crystal	system	method	remark	result
H3O⁺-assisted cleavage of the Sn–N bond in Sn(OH)3-NHSn(OH)3 (a model cluster for the oxidized tin nitride surface) by HF in water	3 extra explicit H2O, [preassociated etchant] = 1 M, via initial coordination of the entering group to the metal	LC-ωPBE-D3(BJ)/SMD//B3LYP-D4	this method missed its lab check; the metal has fewer neighbors than in many solids, so may react far more easily than its film; the metal may hold too few waters; ωB97M-V's barriers on metals are below measured ones; forms with a further bridge, which can be much lower, were left out	effective activation Gibbs energy at 25 °C (maximum rise above the lowest preceding minimum, reactants included) 83.2 kJ mol⁻¹; log10 of the per-bond transition state theory rate in s⁻¹ at 25 °C with 1 M preformed etchant complex -1.8
the aqueous cleavage of the Si-N bond of Si(OH)3-NH2 (a cluster model of silicon nitride) by F⁻	4 further explicit waters, etchant at 1 mol/L, an alternative to the lowest path found, associative path	PBE0-D3(BJ)/SMD//B3LYP-D4	this method missed its lab check; ωB97M-V's Si-N barriers are far below those from measured etch rates	effective activation Gibbs energy at 25 °C (maximum rise above the lowest preceding minimum, reactants included) 46.6 kJ mol⁻¹
the aqueous cleavage of the Si-N bond of SiH(NH2)2-NHSiH3 (a cluster model of hydrogen-rich nitride or polysilazane) by OH⁻	3 further explicit waters, etchant at 1 mol/L, associative path	ωB97M-V/SMD//B3LYP-D4	this method missed its lab check; ωB97M-V's Si-N barriers are far below those from measured etch rates	effective activation Gibbs energy at 25 °C (maximum rise above the lowest preceding minimum, reactants included) 56.6 kJ mol⁻¹; log10(k_Eyring/s⁻¹) per bond at 25 °C with 1 mol/L etchant 2.9; log_10 of the second-order transition-state theory rate constant per bond in M⁻¹ s⁻¹ (25 °C, dilute limit) 2.9
aqueous-phase silicon–oxygen bond scission by H3PO4 in silicon oxynitride modeled as the Si(NHSiH3)2(OH)-OSiH3 cluster	3 additional explicit water molecules, 1 M etchant, associative pathway, not the lowest path found	ωB97M-V/C-PCM//B3LYP-D4	this method missed its lab check	effective activation Gibbs energy at 25 °C (maximum rise above the lowest preceding minimum, reactants included) 70.8 kJ mol⁻¹
Si-Ge bond oxidation by H2O2(aq) (SiGe under native oxide, cluster model Si(OSiH3)2(GeH3)-GeH3)	multistep oxidation in 1 M etchant with 3 extra explicit solvent waters	LC-ωPBE-D3(BJ)/SMD//B3LYP-D4	this method missed its lab check; ωB97M-V's barriers for Ge and SiGe are far above those from measured etch rates	effective activation Gibbs energy at 25 °C (maximum rise above the lowest preceding minimum, reactants included) 119.6 kJ mol⁻¹; log10(k_Eyring/s⁻¹) per bond at 25 °C with 1 mol/L etchant -8.2
NH3-aided reaction of Si(NHSiH3)2(OH)-NHSiH3 (SiN cluster model) with liquid water to break the Si-N bond	explicit solvation by 3 further H2O, 1 mol dm⁻³ etchant, by an associative mechanism	r²SCAN-D4/SMD//B3LYP-D4	this method missed its lab check; ωB97M-V's Si-N barriers are far below those from measured etch rates	effective activation Gibbs energy at 25 °C (maximum rise above the lowest preceding minimum, reactants included) 56.3 kJ mol⁻¹; log10(k_Eyring/s⁻¹) per bond at 25 °C with 1 mol/L etchant 2.9
H2SO4-assisted hydrolysis of the Si–O bond in the SiO2 cluster model Si(OH)2F-OSi(OH)3 in aqueous solution	microsolvated by 3 additional H2O, c(preassociated etchant) = 1 mol/L, associative path	r²SCAN-D4/SMD//B3LYP-D4	this method missed its lab check	effective activation Gibbs energy at 25 °C (maximum rise above the lowest preceding minimum, reactants included) 54.9 kJ mol⁻¹; log10 of the per-bond transition state theory rate in s⁻¹ at 25 °C with 1 M preformed etchant complex 3.2
scission of the Si-N bond of Si(NH2)2(OH)-NH2 (a Si3N4 model cluster) by OH⁻ in aqueous solution	explicit solvation by 3 further H2O, 1 mol dm⁻³ etchant, by an associative mechanism	PBE0-D3(BJ)/SMD//B3LYP-D4	this method missed its lab check; ωB97M-V's Si-N barriers are far below those from measured etch rates	effective activation Gibbs energy at 25 °C (maximum rise above the lowest preceding minimum, reactants included) 66.7 kJ mol⁻¹; log10(k_Eyring/s⁻¹) per bond at 25 °C with 1 mol/L etchant 1.1
the aqueous cleavage of the Ga-N bond of Ga(OH)2(H2O)-NHGa(OH)2(H2O) (a cluster model of GaN) by water	3 further explicit waters, in pure water, hydrolysis	PBE0-D3(BJ)/SMD//B3LYP-D4	this method missed its lab check; the metal has fewer neighbors than in many solids, so may react far more easily than its film; the metal may hold too few waters; ωB97M-V's barriers on metals are below measured ones; forms with a further bridge, which can be much lower, were left out	effective activation Gibbs energy at 25 °C (maximum rise above the lowest preceding minimum, reactants included) 66.8 kJ mol⁻¹; log10 k (Eyring, per bond, k in s⁻¹, 25 °C, pure water) 1.1
Ge–Ge bond rupture on HF2⁻ attack in aqueous medium (germanium represented by the cluster GeF3–GeH3)	explicit solvation by 3 further H2O, 1 mol dm⁻³ etchant, by an associative mechanism	LC-ωPBE-D3(BJ)/SMD//B3LYP-D4	this method missed its lab check; B3LYP-D4 and ωB97M-V disagree, so the saddle may be misplaced; ωB97M-V's barriers for Ge and SiGe are far above those from measured etch rates	effective activation Gibbs energy at 25 °C (maximum rise above the lowest preceding minimum, reactants included) 146.8 kJ mol⁻¹; log10(k_Eyring/s⁻¹) per bond at 25 °C with 1 mol/L etchant -12.9
scission of the Si-N bond of SiF3-N(SiH3)2 (a Si3N4 model cluster) by H2PO4⁻ in aqueous solution	explicit solvation by 3 further H2O, 1 mol dm⁻³ etchant, by an associative mechanism	PBE0-D3(BJ)/SMD//B3LYP-D4	this method missed its lab check; another path, with a much lower barrier, may be taken instead; ωB97M-V's Si-N barriers are far below those from measured etch rates	effective activation Gibbs energy at 25 °C (maximum rise above the lowest preceding minimum, reactants included) 40.5 kJ mol⁻¹; log10(k_Eyring/s⁻¹) per bond at 25 °C with 1 mol/L etchant 5.7
the aqueous cleavage of the Si-C bond of Si(OH)3-CH3 (a cluster model of a low-k organosilicate) by water (helped by ethylenediamine)	3 further explicit waters, etchant at 1 mol/L, associative path	r²SCAN-D4/SMD//B3LYP-D4	this method missed its lab check	effective activation Gibbs energy at 25 °C (maximum rise above the lowest preceding minimum, reactants included) 145.3 kJ mol⁻¹; log10(k_Eyring/s⁻¹) per bond at 25 °C with 1 mol/L etchant -12.7
aqueous Si(OH)F2-OSi(OH)3 + HF + H3O⁺ reaction (Si–O cleavage, SiO2 cluster model)	microsolvated by 3 additional H2O, c(preassociated etchant) = 1 mol/L, associative path	PBE0-D3(BJ)/SMD//B3LYP-D4	this method missed its lab check	effective activation Gibbs energy at 25 °C (maximum rise above the lowest preceding minimum, reactants included) 44.2 kJ mol⁻¹; log10 of the per-bond transition state theory rate in s⁻¹ at 25 °C with 1 M preformed etchant complex 5.0
scission of the Si-N bond of Si(NH2)2F-NHSiH3 (a Si3N4 model cluster) by HF2⁻ in aqueous solution	2 additional explicit water molecules, 1 M etchant, associative mechanism, second alternative to the lowest pathway found	ωB97M-V/SMD//B3LYP-D4	this method missed its lab check; ωB97M-V's Si-N barriers are far below those from measured etch rates	effective activation Gibbs energy at 25 °C (maximum rise above the lowest preceding minimum, reactants included) 67.6 kJ mol⁻¹
the aqueous cleavage of the Al-O bond of AlF2(H2O)-OAl(OH)2(H2O) (a cluster model of Al2O3) by HCl	3 further explicit waters, etchant at 1 mol/L, its parts already together, a path on which the metal first binds the new group	LC-ωPBE-D3(BJ)/SMD//B3LYP-D4	this method missed its lab check; the metal has fewer neighbors than in many solids, so may react far more easily than its film; the metal may hold too few waters; ωB97M-V's barriers on metals are below measured ones; forms with a further bridge, which can be much lower, were left out	effective activation Gibbs energy at 25 °C (maximum rise above the lowest preceding minimum, reactants included) 45.1 kJ mol⁻¹; log10 of the per-bond transition state theory rate in s⁻¹ at 25 °C with 1 M preformed etchant complex 4.9
aqueous reaction Si(NH2)2F-NHSiH3 + F⁻ (Si–N cleavage, SiN_x cluster model)	explicit solvation by 2 further H2O, 1 mol dm⁻³ etchant, by an associative mechanism	LC-ωPBE-D3(BJ)/SMD//B3LYP-D4	this method missed its lab check; ωB97M-V's Si-N barriers are far below those from measured etch rates	largest free energy barrier at 25 °C measured from the reactants or any preceding on- or off-pathway minimum 77.4 kJ mol⁻¹; log10(k_Eyring/s⁻¹) per bond at 25 °C with 1 mol/L etchant -0.8